Simulation summary

When the As$_{2}$CoFe (100) surface [Pmn2$_{1}$] (thickness t = 10.2 Å) is calculated with DFT (PBE) (remark: doubtful: it includes the strain energy of another functional's geometry), the E$_{surf}$ is 1.9 J/m^2.
When the (0001) surface of Fe3Co2 [R-3m] (8.2 Å film) is calculated with SevenNet-0 (machine-learned potential), the E$_{surf}$ is 2.2 J/m^2.
When the OSSr$_{2}$ (11$\bar{2}$0) surface [R$\bar{3}$m] (thickness t = 7.8 Å) is calculated with DFT (PBEsol), the E$_{surf}$ is 0.7 J/m^2.
When the C$_{3}$Ta$_{2}$V (001) surface [Immm] (thickness t = 18.6 Å) is calculated with MACE-MPA-0 (machine-learned potential), the E$_{surf}$ is 2.7 J/m^2.